- Ag2PtF6 [R-3]: LDA (remark: doubtful: it relaxed to a cell whose proportions differ from the given one's by over 8%) E_f -1.4 eV/atom
- ordered LaZn₀.₅Cd₀.₅ [Pmm2]: optB88-vdW (remark: doubtful: it includes the strain energy of another functional's geometry) E_f -0.3 eV/atom
- ZnGa₃N₄ [P4̄3m]: r²SCAN E_f -0.3 eV/atom
- Be4Zn2S3Se3 [P3m1]: PET-OMAD-S (machine-learned potential) E_f -0.8 eV/atom
- CuAgHgGeS₄ [I4̄]: r²SCAN E_f -0.4 eV/atom
- K₂PdH₆ [Fm3̄m]: LDA E_f -0.4 eV/atom
- GeSSe [P2₁/c]: LDA E_f -0.3 eV/atom
- TiTaPtAl₃ [Amm2]: WC E_f -0.5 eV/atom
- ScHf₃Zr₂ [P6̄2m]: r²SCAN E_f 0.0 eV/atom
- MgZnCdGe₃As₆ [P1]: optB86b-vdW (remark: doubtful: it includes the strain energy of another functional's geometry) E_f -0.1 eV/atom
- Mg2YLu2In [P3m1]: MS-PBEl E_f -0.3 eV/atom
- TaCuGeSi [P4/nmm]: LDA E_f -0.3 eV/atom